DFT results

germanium (100) surface in the 2×1 reconstruction with one chlorine atom bonded to each dimer atom, O atom (in O4Ru; bonded to Ru, and to 2 Ge of the surface) of reacted RuO4 (inserted into a surface bond), at a coverage of 0.78/nm²
functional: r²SCAN ΔSCF on r²SCAN+rVV10 geometries
remark: not checked against measurements; other products may be lower
O 1s core-electron binding energy shift (ΔCEBE) relative to O bound to Ru in an isolated RuO4 molecule: -2.26 eV
initial-state contribution to the oxygen 1s chemical shift from oxygen bonded to ruthenium in RuO4 vapour: -0.17 eV
core-hole screening part of the O 1s CLS relative to O bonded to Ru in an isolated RuO4 molecule: -2.09 eV